optB88-vdW//rev-vdW-DF2 gives the reaction RuO(tmm)* → RuO* + tmm* on Ru(10-11) (tmm: trimethylenemethane) (remark: the same calculation in rev-vdW-DF2 missed its lab check; DFT didn't follow the whole path) an E_TS − E_IS, with the adsorbed reactant as initial state of 0.63 eV.
rev-vdW-DF2 gives SiFN(CH3)2* decomposition to N(CH3)2* + SiF* on an Si-terminated PtSi(011) slab with axes labelled so that b < a < c (remark: this method missed its lab check) an E_TS − E_IS, with the adsorbed reactant as initial state of 0.58 eV.
r²SCAN+rVV10//rev-vdW-DF2 predicts that AlHBr2(a) → AlBr2(a) + H(a) on the Mo(110) facet (remark: the same calculation in rev-vdW-DF2 missed its lab check) has an E_TS − E_IS, with the adsorbed reactant as initial state of 0.10 eV and a transition-state energy relative to the gas-phase reactant of -3.13 eV.
r²SCAN+rVV10//rev-vdW-DF2 gives *CH3C(CH3)NCCH → *CH3C(CH2)NCCH + *H on the Co/Si-terminated CoSi(100) facet (remark: the same calculation in rev-vdW-DF2 missed its lab check; the slab's lower magnetic state isn't used) an E_TS − E_IS, with the adsorbed reactant as initial state of 0.25 eV and a transition-state energy relative to the gas-phase reactant of -2.59 eV.
rev-vdW-DF2 predicts that the reaction CH2NH2* → CH2NH* + H* on Mo/N-terminated β-Mo2N(001) (remark: this method missed its lab check; the program warned about an electronic state) has an E_TS − E_IS, with the adsorbed reactant as initial state of 1.04 eV.
RPBE//rev-vdW-DF2 predicts that the reaction Cu(dmap)2* → Cu(dmap)* + dmap* on Al-terminated θ-CuAl2(001) (dmap: 1-dimethylamino-2-propoxide) (remark: the saddle has no imaginary mode on a rigid slab) has an E_TS − E_IS, with the adsorbed reactant as initial state of 0.19 eV and a transition-state energy relative to the gas-phase reactant of -2.50 eV.
optB88-vdW//rev-vdW-DF2 gives CH3C(O)CHC(CH2)O ligand transfer from adsorbed Cu(CH3C(O)CHC(CH2)O)(acac) to the Cu(111) surface leaving adsorbed Cu(acac) (acac: acetylacetonate) (remark: the same calculation in rev-vdW-DF2 missed its lab check) an E_TS − E_IS, with the adsorbed reactant as initial state of 0.49 eV.
RPBE//rev-vdW-DF2 gives the reaction WH2Cp2* → WHCp2* + H* on W(110) (remark: the barrier may be far too high, as the path may not begin at the reactant's lowest pose; it probably has a faster way to split) an E_TS − E_IS, with the adsorbed reactant as initial state of 0.49 eV and a transition-state energy relative to the gas-phase reactant of -2.33 eV.
r²SCAN+rVV10//rev-vdW-DF2 gives MoOBr4(ads) → MoBr4(ads) + O(ads) on Si-terminated Mo3Si(110) (remark: the same calculation in rev-vdW-DF2 missed its lab check) an E_TS − E_IS, with the adsorbed reactant as initial state of 0.47 eV and a transition-state energy relative to the gas-phase reactant of -3.53 eV.
r²SCAN+rVV10//rev-vdW-DF2 gives CH3CH(CH2)CH3 ligand dissociation on Al/Sc-terminated Al3Sc(111) (Al(CH3CH(CH2)CH3)I* → AlI* + CH3CH(CH2)CH3*) (remark: the same calculation in rev-vdW-DF2 missed its lab check) an E_TS − E_IS, with the adsorbed reactant as initial state of 1.28 eV.
rev-vdW-DF2 gives the ligand dissociation Al(N(CH3)2)2F(ad) → Al(N(CH3)2)F(ad) + N(CH3)2(ad) on Al3Ti(110) (Al-terminated) (remark: this method missed its lab check) an E_TS − E_IS, with the adsorbed reactant as initial state of 0.90 eV and a transition-state energy relative to the gas-phase reactant of -1.94 eV.
rev-vdW-DF2 gives *CH3CCHCCH3 → *CH3CCHCCH2 + *H on the Al/Ir-terminated IrAl(110) facet (remark: this method missed its lab check) an E_TS − E_IS, with the adsorbed reactant as initial state of 1.13 eV.
rev-vdW-DF2 predicts that CH3CH2CH2(a) → CH3CH2CH(a) + H(a) on the Co(0001) facet (remark: this method missed its lab check) has an E_TS − E_IS, with the adsorbed reactant as initial state of 0.48 eV.
r²SCAN+rVV10//rev-vdW-DF2 gives the reaction NCCN* → 2 CN* on Ir(111) (remark: the same calculation in rev-vdW-DF2 missed its lab check) an E_TS − E_IS, with the adsorbed reactant as initial state of 0.72 eV.
optB88-vdW//rev-vdW-DF2 predicts that *HCHO → *CH2 + *O on the Ni/Si-terminated NiSi(111) facet (remark: the same calculation in rev-vdW-DF2 missed its lab check) has an E_TS − E_IS, with the adsorbed reactant as initial state of 0.74 eV and a transition-state energy relative to the gas-phase reactant of -1.52 eV.
optB88-vdW//rev-vdW-DF2 predicts that the conversion of Mo(CH3C(CH2)(CH3)N) to Mo plus CH3C(CH2)(CH3)N (all adsorbed) on a Mo5Si3(110) slab terminated by Si atoms (remark: the same calculation in rev-vdW-DF2 missed its lab check) has an E_TS − E_IS, with the adsorbed reactant as initial state of 0.92 eV.
r²SCAN+rVV10//rev-vdW-DF2 gives the reaction C2H6* → C2H5* + H* on N/Ti-terminated TiN(100) (remark: the same calculation in rev-vdW-DF2 missed its lab check) an E_TS − E_IS, with the adsorbed reactant as initial state of 1.42 eV and a transition-state energy relative to the gas-phase reactant of 1.10 eV.
optB88-vdW//rev-vdW-DF2 predicts that the Ru(PF3)2* ⟶ Ru(PF3)* + PF3* dissociation on the mixed Ru/Si-terminated (110) facet of RuSi (CsCl type) (remark: the same calculation in rev-vdW-DF2 missed its lab check; an earlier saddle may be higher) has an E_TS − E_IS, with the adsorbed reactant as initial state of 1.25 eV.
RPBE//rev-vdW-DF2 predicts that CH3C(O)NCH2(a) → CH3C(O)NCH(a) + H(a) on the Ni(111) facet has an E_TS − E_IS, with the adsorbed reactant as initial state of 0.80 eV and a transition-state energy relative to the gas-phase reactant of -0.07 eV.
optB88-vdW//rev-vdW-DF2 predicts that the dissociation of adsorbed CH3C(O)CHCCH2 into adsorbed CH3C(CH)O and CH2C on the Si-terminated NiSi2(111) surface (remark: the same calculation in rev-vdW-DF2 missed its lab check) has an E_TS − E_IS, with the adsorbed reactant as initial state of 1.41 eV and a transition-state energy relative to the gas-phase reactant of -1.41 eV.
rev-vdW-DF2 predicts that the decomposition of surface-bound H2 to 2 surface-bound hydrogen atoms on Rh(211) already carrying 15.0 H per nm² (periodic surface cell of 1.07 square nanometres) (remark: this method missed its lab check on clean surfaces' barriers; a pose with a barely broken bond is lower; an adsorbed state may be short-lived; only a state on top of the layer, and a chemisorbed one may have been missed; it may split as it lands; getting through the layer probably has a higher barrier; the top lies below the separated reactants or products) has an E_TS − E_IS, with the adsorbed reactant as initial state of -0.05 eV.
r²SCAN+rVV10//rev-vdW-DF2 gives the reaction AlH3(N(CH3)3)* → AlH3* + N(CH3)3* on Al/Ni-terminated NiAl(110) precovered with 8.5 CO per nm² (periodic surface cell of 0.94 square nanometres) (remark: the same calculation in rev-vdW-DF2 missed its lab check on clean surfaces' barriers; only an estimate, as no saddle converged) an E_TS − E_IS, with the adsorbed reactant as initial state of 1.45 eV and a transition-state energy relative to the gas-phase reactant of 0.39 eV.
rev-vdW-DF2 gives the reaction Rh(acac)* → Rh* + acac* on Al/Rh-terminated RhAl(110) (acac: acetylacetonate) (remark: this method missed its lab check; an earlier saddle may be higher) an E_TS − E_IS, with the adsorbed reactant as initial state of 1.08 eV.
optB88-vdW//rev-vdW-DF2 gives the reaction Zr(CH3)Cp2* → Zr(CH3)(Cp)* + (Cp)* on Si-terminated ZrSi2(021) (axes c < a < b) (remark: the same calculation in rev-vdW-DF2 missed its lab check; DFT didn't follow the whole path; further bonds break past the saddle) an E_TS − E_IS, with the adsorbed reactant as initial state of 0.80 eV.